First-principles data

Q: What does r²SCAN on r²SCAN+rVV10 geometries give for intact adsorbed 3-hexyne on a-SiO2 (4.1 OH/nm²) (adsorbed at an areal density of 0.69/nm²) (remark: one small patch, and a learned potential made the glass; the surface is metastable, as it has a lower form)?
A: The ΔE_vac relative to the adsorbate-free surface is -0.22 eV.